Simulation summary

Formula  Space group  Theory  Hill shear modulus [GPa]  E_Hill [GPa]  C11 [GPa]  C12 [GPa]  C13 [GPa]  C33 [GPa]
trigonal AgAl₅  No. 164  EAM (force field)  27.65  75.01  127.5  69.75  65.55  128.4